transition-state theory on ωB97M-V//r2SCAN+rVV10 gives the reaction N-H* + Ru(tmm)(CO)3 → N-Ru(CO)3(tmm·H)* (Ru(tmm)(CO)3 = tricarbonyl(trimethylenemethane)ruthenium) on amorphous Si₃N₄ with 4.3×10¹⁴ cm⁻² NH₂ and 4.3×10¹⁴ cm⁻² NH (supercell area 1.16 nm², p_gas = 10 Pa) (remark: r2SCAN+rVV10 missed its lab check on sticking probabilities; its edge-sharing tetrahedra may be unusually reactive; one patch of a glass that a learned potential made; the adsorbed and transition states count from slightly different forms of the surface; the product can fall back, so it assumes a further step that takes 1 s; the reference surface relaxed to a lower form; the saddle may be that of another motion; the slab has a lower form; with estimated vibrations) a log10 of the net rate per site in s⁻¹, ignoring competing reactions (150 °C) of -8.9, a log10 of the net rate per site in s⁻¹, ignoring competing reactions (250 °C) of -9.8, a log10 of the net rate per site in s⁻¹, ignoring competing reactions (350 °C) of -10.4 and a log10 of the net rate per site in s⁻¹, ignoring competing reactions (450 °C) of -10.8.